Relaxed structures from a DFT study of a free-standing (-111) film of 2 cation layers cut from monoclinic (P21/c) Hf0.5Zr0.5O2; Hf and Zr in alternate planes, with 4 H2O taken up on each face per 44 Å² cell

They can include metastable forms, forms that only their symmetry keeps from distorting, and reference structures, such as a clean host or a free molecule. Many lattices were held, and may come from another functional. Learned potentials proposed many of the starting structures, and made any amorphous part.

A film (16 H, 4 Hf, 24 O and 4 Zr atoms), relaxed in r2SCAN+rVV10:
48
Lattice="6.7262 0 0 3.2387 6.5365 0 0 0 24.4" pbc="T T F"
H 3.34 5.054 7.02
O 7.485 2.233 7.103
H 1.392 1.518 7.352
H 6.061 1.707 7.409
H 4.574 2.179 7.525
O 4.099 4.744 7.525
H 7.738 3.009 7.644
H 4.743 5.544 7.59
O 5.132 1.413 7.728
H 3.21 0.298 7.765
O 2.296 0.234 8.07
H 8.207 5.244 8.365
O 8.35 4.375 8.763
O 5.57 3.545 9.434
O 0.117 0.08 9.587
O 3.36 2.388 9.754
Zr 3.657 4.45 9.774
Hf 5.384 1.524 10.026
Zr 2.068 0.825 10.149
O 7.291 6.471 10.192
Hf 7.042 4.459 10.516
O 7.367 2.295 10.757
O 5.139 5.39 11.049
O 2.325 4.537 11.342
O 5.159 1.884 12.023
O 2.368 1.115 12.346
O 6.836 4.18 12.6
Zr 7.167 2.006 12.886
Hf 5.429 5.64 13.193
O 3.488 6.518 13.171
Zr 8.847 4.945 13.334
O 4.131 4.055 13.541
Hf 3.854 2.013 13.599
O 7.346 6.394 13.749
O 1.905 2.962 14.019
O 5.806 2.032 14.598
H 5.999 2.715 15.258
O 5.282 5.897 15.316
H 8.902 6.505 15.526
O 9.142 5.566 15.642
H 4.376 5.738 15.622
H 2.766 0.694 15.715
O 3.244 1.592 15.775
H 2.517 2.234 15.831
H 6.231 4.904 16.062
H 8.374 5.137 16.097
O 6.908 4.254 16.454
H 6.667 4.157 17.38
